First-principles data

monoclinic ZrO2 in P21/c, No. 14, point defect Cr_Zr, charge -2, spin 2, about C1 symmetry, nucleus: Zr with 7 O at 2.05 to 2.32 Å, 3.52 Å from the atom with the most spin
functional: DD-PBE0 on HSE06 geometries
remark: hardly checked against measurements for such a metal; the isotropic part lacks core polarization
anisotropic component (A∥ − A_iso)/2 of the ⁹¹Zr hyperfine tensor: -0.18 MHz

amorphous InGaZnO_x (In/Ga/Zn molar ratio 2/1/3), O atom (bonded to 1 Ga and 3 Zn; 3.28 Å from the defect) at an O vacancy (charge 0; the missing O was bonded to 3 In; nearest metals In at 1.9 Å, In at 2.0 Å, In at 2.6 Å, Ga at 2.7 Å and Ga at 3.2 Å)
functional: LAK on r2SCAN geometries
remark: such values missed their lab check; a learned potential made the glass; the sign means little, as η is near 1
electric quadrupole coupling constant C_Q of the O-17 nucleus: 1.33 MHz

an O vacancy with added NH near the interface of amorphous SiO2 on amorphous InGaZnO4, 2.2 Å into the amorphous InGaZnO4 from interface 1
functional: HSE06
remark: one site in one model; the passivant doesn't stay bonded at the defect; this method missed its lab check
isotropic part of the 14N hyperfine tensor at the atom with the largest spin, charge state +5: 17.2 MHz

tantalum nitride (Ta5N6) in P63/mcm, No. 193, point defect Sb_Ta, lowest-energy inequivalent site
functional: RPBE on r2SCAN geometries
remark: not checked against measurements
heat of solution of antimony (references: bulk Sb and bulk Ta): 5.50 eV

Fe(100) without adsorbates, recoil ejection of Fe from the surface, surface-normal outward recoil of the topmost Fe (9 Fe-Fe bonds to the surface), lateral cell 0.65 nm², 0 K
functional: r2SCAN molecular dynamics
remark: not checked against measurements
outward kinetic energy of escaped iron (estimated, 5.865 eV recoil): 0.23 eV
outward kinetic energy of escaped iron (estimated, 7.895 eV recoil): 2.30 eV

diamond(100)-(2×1), with one H on each dimer atom, etch step (*C)2(*CH)CH + Cl(g) → (*C)2(*CH)C• + HCl(g) (Cl• taking H), 1.01 nm² cell
functional: rev-vdW-DF2//r2SCAN+rVV10
remark: r2SCAN+rVV10 missed its lab check on barriers; no saddle was found; semilocal DFT tends to lower or remove radicals' barriers; the gas has taken charge in one state, which semilocal DFT tends to put too low
intrinsic activation energy (relative to the adsorbed reactant): 1.07 eV

ordered In0.25Al0.75P in P-43m, No. 215, point defect W_In, ordered phase of the alloy
functional: DD-RSH-CAM
remark: spin-orbit coupling matters here, and is left out; less sure for a partly filled d or f shell; a charge may not be stable
transition level ε(+/2+) measured from the VBM: 0.03 eV
transition level ε(+/2+) measured down from the CBM: 2.52 eV

amorphous In-Zn-O with In:Zn = 1:5, Zn atom (bonded to 4 O; 3.44 Å from the defect) at an O vacancy holding one H (charge +1; as H on metal; the missing O was bonded to 1 In and 3 Zn; nearest metals Zn at 2.1 Å, Zn at 2.2 Å, Zn at 2.4 Å, In at 2.4 Å and Zn at 3.1 Å)
functional: r²SCAN
remark: not checked against measurements; a learned potential made the glass; without the cell's charged background, about 0.2 eV higher per unit of positive charge; with the core hole its sign may differ
Zn 1s BE shift (initial state only) vs. mean Zn BE of the defect-free film: 0.13 eV
initial-state chemical shift of the Zn 1s XPS binding energy from the same atom's defect-free value: 0.41 eV

hydroxylated β-Ga2O3(010) at a terminal OH coverage of 5.8 nm⁻² and a bridging OH coverage of 5.8 nm⁻², C atom (in C4H10GaO; bonded to 2 H, O and C) of the adsorbed product of the step O-GaEt2* + N2O → O-GaEt(OEt)* + N2 (earlier: GaEt3 binds at O-H and loses Et as C2H6), adsorbed at a surface density of 0.73 × 10¹⁴ per cm²
functional: PBEsol ΔSCF on r2SCAN+rVV10 geometries
remark: its lab check passed, but had no case like this; the product may have lower forms
C 1s core ionization energy (relative to the vacuum level of the surface with no adsorbate, calibrated using one experimental peak): 291.24 eV

bare GaAs(110), surface As atom (bonded to 3 Ga, and to F of the adsorbate; 0.4 Å below the adsorbate-free surface's top heavy atom) beside reacted F2 (split into F (on As) and F (on Ga)), coverage 0.74 per nm²
functional: HSE06 ΔSCF on r2SCAN+rVV10 geometries
remark: its lab check passed, but had no case like this; other products may be lower
ΔBE(As 3d5/2) vs. the substrate peak: 1.41 eV

individual nickel atom adsorbed on the (111) surface of iridium under an equibiaxial compressive strain of 1.5%
functional: r2SCAN+rVV10
closest Ir separation at the diffusion saddle point (lowest-barrier hop): 2.36 Å
height above the topmost atom of the clean surface at the saddle point of the lowest-barrier hop: 1.93 Å
net Bader charge at the saddle point of the lowest-energy hopping path: 0.36 e
abs(ms) of the adatom from Hirshfeld partitioning, saddle point of the lowest-barrier hop: 0.96 μ_B

amorphous In-Zn-O with In:Zn = 5:1, O atom (bonded to 3 In and 1 Zn; 3.93 Å from the defect) at an O vacancy with one H 2.3 Å away (charge -1; as H on metal; the missing O was bonded to 1 In and 2 Zn; the metals nearest to the vacant site are Zn at 1.5 Å, Zn at 1.6 Å, In at 1.8 Å, In at 3.0 Å and In at 3.7 Å)
functional: r²SCAN
remark: not checked against measurements; a learned potential made the glass; it may ionize in a larger cell; metals trap two of the electrons, and in HSE06 such forms are almost never as stable as charge +1; without the cell's charged background, about 0.2 eV higher per unit of positive charge; with the core hole its sign may differ
O 1s BE shift (initial state only) vs. mean O BE of the defect-free film: 0.12 eV
initial-state chemical shift of the O 1s XPS binding energy from the same atom's defect-free value: -0.04 eV